formula, symmetry, system, functional, vacuum work function [eV]
SrAg₂Ge₂, "I4/mmm, #139", "(101) surface, a half-occupied layer of Sr termination above Ag", r2SCAN, 2.61